DFT results

crystal; case; method; remark; binding energy of the Ti 2p3/2 photoemission line (zero at the Fermi level, calibrated using one measured line) [eV]
bare C54-TiSi2(001); "surface Ti atom (bonded to H and 8 Si, and to C of the adsorbate; level with the adsorbate-free surface's top heavy atom; one of 2 alike) beside intact adsorbed Ta(NMe2)5, coverage 0.64 per nm²"; r²SCAN ΔSCF on r²SCAN+rVV10 geometries; "its lab check passed, but had no case like this; the thin slab distorts; the surface is metastable, as it has a lower form; its calibration, in a metal, may not carry over; at best metastable, as a reacted form is lower"; 453.82